Task: estimate the LDA result for polar orthorhombic (Pca21) HfO2 with Gd on 6.25% of the cation sites and compensating vacancies on 1.56% of the O sites ((001) film at +3% biaxial strain, one quasi-random Hf30Gd2O63 cell, uniform polarization reversal with oxygen crossing the cation planes, through Pbcm) (remark: the same calculation in r2SCAN+rVV10 missed its lab check; real films switch at far lower fields).
Answer: intrinsic coercive field for forward switching, from the steepest slope of the energy path 16.6 MV/cm and intrinsic coercive field from max. dE/dP along the path, backward switching 15.9 MV/cm

Task: estimate the r2SCAN result for polar orthorhombic (Pca21) Hf0.25Zr0.75O2 with Sc on 6.25% of the cation sites and compensating vacancies on 1.56% of the O sites (stress-free, one quasi-random Zr23Hf7Sc2O63 cell, uniform polarization reversal with oxygen crossing the cation planes, through Pbcm) (remark: the same calculation in r2SCAN+rVV10 missed its lab check; real films switch at far lower fields).
Answer: intrinsic coercive field for forward switching, from the steepest slope of the energy path 16.5 MV/cm and intrinsic coercive field from max. dE/dP along the path, backward switching 16.4 MV/cm

Q: What does r2SCAN give for w-Al₀.₇₅Sc₀.₂₅N with 6.25% Hf and 2.08% compensating vacancies on the cation sublattice ((0001) film, 0% biaxial strain, Al₃₂Sc₁₂Hf₃N₄₈ SQS cell, homogeneous polarization switching via the h-BN-like structure) (remark: the same calculation in r2SCAN+rVV10 missed its lab check; real films switch at far lower fields)?
A: The intrinsic coercive field for forward switching, from the steepest slope of the energy path is 20.9 MV/cm and the intrinsic coercive field from max. dE/dP along the path, backward switching is 20.3 MV/cm.

Q: What does LDA give for ZrO₂ (polar orthorhombic, No. 29) doped with Ca and W on 6.25% and 6.25% of the cation sites respectively (cell relaxed to zero stress, single Zr₂₈Ca₂W₂O₆₄ SQS, all units switched together via the tetragonal structure) (remark: the same calculation in r2SCAN+rVV10 missed its lab check; real films switch at far lower fields)?
A: The intrinsic coercive field for forward switching, from the steepest slope of the energy path is 7.8 MV/cm and the intrinsic coercive field from max. dE/dP along the path, backward switching is 8.7 MV/cm.

Q: What does r²SCAN+rVV10 give for Ca/Hf co-substituted wurtzite AlN with cation-site fractions of 8.33% Ca and 8.33% Hf ((0001) film, 0% biaxial strain, Al₄₀Ca₄Hf₄N₄₈ SQS cell, homogeneous polarization switching via the h-BN-like structure) (remark: this method missed its lab check; real films switch at far lower fields)?
A: The intrinsic coercive field for forward switching, from the steepest slope of the energy path is 31.5 MV/cm and the intrinsic coercive field from max. dE/dP along the path, backward switching is 30.0 MV/cm.

Task: estimate the PBEsol result for ZrO₂ (polar orthorhombic, No. 29) doped with Mg and Ta on 6.25% and 12.5% of the cation sites respectively (cell relaxed to zero stress, single Zr₂₆Ta₄Mg₂O₆₄ SQS, all units switched together via the tetragonal structure) (remark: the same calculation in r2SCAN+rVV10 missed its lab check; real films switch at far lower fields).
Answer: intrinsic coercive field for forward switching, from the steepest slope of the energy path 8.7 MV/cm and intrinsic coercive field from max. dE/dP along the path, backward switching 10.4 MV/cm

Q: What does PBEsol give for polar orthorhombic (Pca21) ZrO2 with Ce on 12.5% of the cation sites ((001) film at +2% biaxial strain, one quasi-random Zr28Ce4O64 cell, uniform polarization reversal with the polar and spacer layers swapping roles) (remark: the same calculation in r2SCAN+rVV10 missed its lab check; real films switch at far lower fields)?
A: The intrinsic coercive field for forward switching, from the steepest slope of the energy path is 19.5 MV/cm and the intrinsic coercive field from max. dE/dP along the path, backward switching is 21.9 MV/cm.

Task: estimate the PBEsol result for Hf₀.₅Zr₀.₅O₂ (polar orthorhombic, No. 29) doped with Ba and W on 3.12% and 3.12% of the cation sites respectively (cell relaxed to zero stress, single Hf₁₅Zr₁₅BaWO₆₄ SQS, all units switched together via the tetragonal structure) (remark: the same calculation in r2SCAN+rVV10 missed its lab check; the tetragonal structure is no minimum here, so the path may pass by others; real films switch at far lower fields).
Answer: intrinsic coercive field for forward switching, from the steepest slope of the energy path 9.5 MV/cm and intrinsic coercive field from max. dE/dP along the path, backward switching 10.0 MV/cm

Q: What does PBEsol give for polar orthorhombic (Pca21) Hf0.5Zr0.5O2 ((011) film at +3% biaxial strain, one quasi-random Hf16Zr16O64 cell, uniform polarization reversal with oxygen crossing the cation planes, through Pbcm) (remark: the same calculation in r2SCAN+rVV10 missed its lab check; real films switch at far lower fields)?
A: The intrinsic coercive field for forward switching, from the steepest slope of the energy path is 14.2 MV/cm and the intrinsic coercive field from max. dE/dP along the path, backward switching is 14.6 MV/cm.

Q: What does LDA give for polar Pca2₁ HfO₂ containing In on 6.25% of cation sites together with compensating O-site vacancies on 1.56% of O sites (uniform switching through the tetragonal structure, (111) film, ε_biax = 0%, one quasirandom Hf₃₀In₂O₆₃ cell) (remark: the same calculation in r2SCAN+rVV10 missed its lab check; real films switch at far lower fields)?
A: The intrinsic coercive field for forward switching, from the steepest slope of the energy path is 15.3 MV/cm and the intrinsic coercive field from max. dE/dP along the path, backward switching is 15.6 MV/cm.

Task: estimate the r²SCAN+rVV10 result for ZrO₂ (Pca2₁) ((011) film at +3% in-plane biaxial strain, single-domain switching, cross-plane oxygen motion through Pbcm) (remark: this method missed its lab check; real films switch at far lower fields).
Answer: intrinsic coercive field for forward switching, from the steepest slope of the energy path 12.5 MV/cm and intrinsic coercive field from max. dE/dP along the path, backward switching 12.5 MV/cm

Q: What does r2SCAN give for Mg/Zr co-substituted wurtzite Al₀.₇₅Sc₀.₂₅N with cation-site fractions of 2.08% Mg and 2.08% Zr (zero pressure, single Al₃₄Sc₁₂ZrMgN₄₈ SQS realization, uniform (no nucleation or domain walls) switching through the layered hexagonal structure) (remark: the same calculation in r2SCAN+rVV10 missed its lab check; real films switch at far lower fields)?
A: The intrinsic coercive field for forward switching, from the steepest slope of the energy path is 17.3 MV/cm and the intrinsic coercive field from max. dE/dP along the path, backward switching is 16.3 MV/cm.